According to PET-OMAD-S (machine-learned potential), Al2CO (No. 122) has a lowest ω_opt(Γ) (< 0 if imaginary) of 247.8 cm-1, a direction-averaged lattice contribution to the thermal conductivity at room temperature of 41.69 W m⁻¹ K⁻¹, a κL perpendicular to c at room temperature of 40.03 W m⁻¹ K⁻¹, a κL along the c axis at room temperature of 45.00 W m⁻¹ K⁻¹ and an average lattice thermal conductivity of the isotopically pure crystal at room temperature of 41.75 W m⁻¹ K⁻¹. At the GGA-PBEsol level, YNbO4 (yttrium niobium oxide) (No. 216) shows a compression modulus of 67 GPa. At the TPSS level, TaNiGa intermetallic (No. 216) (+1% biaxial strain in the (001) plane) (remark: doubtful: the gap is so narrow that the bands may be crossed or inverted) shows a computed band gap of 0.14 eV. At the MN15 level, gamma-Ge3N4 (No. 227) (+3% uniaxial strain along [111]) shows a computed band gap of 4.90 eV.